First-principles data

| formula | space group | theory | result | measured |
|---|---|---|---|---|
| Li7TaO6 | R3, rhombohedral | r²SCANh | computed least direct gap 6.16 eV; density 4.25 g/cm³; energy above competing phases 35 meV/atom | - |
| fluorite-type CoSi2 | Fm-3m | r²SCAN, from the Fermi surface | mean plasma frequency 6.54 eV | plasma energy 5.8 eV (optical) |
| Na2Cu2HfS4 | C2/m, monoclinic | the Wannier-Mott model (on r²SCAN's masses and permittivity) | binding energy of the exciton by the Wannier-Mott model 0.076 eV; radius of the exciton by the Wannier-Mott model 13.7 Å | - |
| HoMgIn | P-62m, hexagonal | r²SCAN+rVV10 | width of the hyperbolic range of photon energy 0.00 eV; chroma C* 3; lightness L* 81.9; redness a* -1; yellowness b* 2; least plasma energy over polarisations 1.53 eV | - |